Calculated properties

PBEsol gives a (110)-oriented IrCuO4 surface (I41md, no. 109) (8.8 Å thick film) a work function of 6.48 eV. r2SCAN+SOC predicts that In_Bi in a sheet of Pd5BiSe2 (1-in-4 replacement) has a work function of 4.95 eV. optB86b-vdW predicts that a (010)-oriented Ru4Ni surface (Immm, no. 71) (3.7 Å thick film) has a work function of 5.07 eV. LDA predicts that a (100)-oriented MoCr4 surface (I4/m, no. 87) (9.7 Å thick film) has a work function of 4.61 eV. r2SCAN predicts that a (10-10)-oriented Ca3PdIn3Sn2 surface (P-62m, no. 189) (6.5 Å thick film) has a work function of 3.74 eV. PBEsol gives a (100)-oriented SrMg2Ir2 surface (I4/mmm, no. 139) (13.1 Å thick film) a work function of 3.76 eV. mBEEF gives a (100)-oriented Y3Pd surface (Pnma, no. 62) (3.5 Å thick film) a work function of 2.71 eV. vdW-DF3-opt1 predicts that a (010)-oriented Mg2PdAu6 surface (C2/m, no. 12) (3.9 Å thick film) has a work function of 4.88 eV. vdW-DF-cx predicts that a (10-10)-oriented TaIrCo surface (P63/mmc, no. 194) (7.3 Å thick film) has a work function of 3.89 eV. rMS-RPBEl gives a (110)-oriented Y3ScIn4 surface (P4/mmm, no. 123) (12.9 Å thick film) a work function of 3.51 eV. vdW-DF3-opt1 gives the (100) surface of HfZrNb2Si2 (I4mm) (5.7 Å film) a work function of 4.15 eV. r2SCAN predicts that a (0001)-oriented film of Ti3Mo2 (thickness ≈ 9 Å, indexed as {111} in the underlying cubic cell, V substituted for the outermost Ti) (remark: doubtful) has a work function of 4.13 eV.